{"formula": "MgGeTi2O6", "sg": "#146", "xc": "GGA-PBEsol", "remark": "doubtful: the cell and its end members may not have kept one structure", "MgTiO3–GeTiO3 mixing energy (R-3 endmembers as reference) [meV/atom]": 68.31}